Computed values

Compound  Space group  Case  Theory  Remark  Result
rutile magnesium fluoride  P4_2/mnm, no. 136  Se on the F site (Se_F), atoms exchanged with reservoirs of the pure elements  HSE06  an unsure finite-size correction; not checked against measurements  formation energy with Fermi level at valence band top (charge +5) -3.20 eV
cubic ordered In0.25Al0.75As  P-43m, no. 215  interstitial W atom (W_i), ordered phase of the alloy, optimal growth conditions for incorporation, W chemical potential 0 eV relative to its elemental reference  r2SCAN with HSE06 band edges  a lower state may be missing; the defect may not keep this charge in a larger cell; not checked against measurements  formation energy with Fermi level at valence band top (charge -1) 7.26 eV